Calculated properties

crystal  case  method  remark  structural relaxation energy after vertical charging, q = +1 to q = 0 [eV]  ΔQ between the relaxed geometries of charge states +1 and 0 [amu^½ Å]
H interstitial at the SiO2/Si0.5Ge0.5(001) interface (Si0.5Ge0.5 strained to Si)  host a-SiO2, depth from interface 1: 1.8 Å, bonded neighbors: 1 Si at q = +1, 1 Si at q = -1  HSE  one site in one model; one charge is only metastable; this method missed its lab check  0.33  4.3